Calculated properties

| crystal | case | method | remark | log10(k_rev/s⁻¹) at 300 °C, per site at unit coverages |
|---|---|---|---|---|
| elementary step SiH4(ads) + I(ads) → SiH3(ads) + HI(ads) on Si-terminated Mo3Si(110) at a precoverage of 5.9 I nm⁻² | 1.35 nm² of surface per periodic cell | harmonic transition-state theory on rev-vdW-DF2 | this method missed its lab check on clean surfaces' barriers; an adsorbed state may be short-lived | 6.1 |
| formation of 2 SiH3* from Si2H6* on Ru(0001) with acac preadsorbed at an areal density of 2.5 nm⁻² | 1.59 nm² cell, acac: acetylacetonate | harmonic transition-state theory on optB88-vdW//rev-vdW-DF2 | the same calculation in rev-vdW-DF2 missed its lab check on clean surfaces' barriers | 6.2 |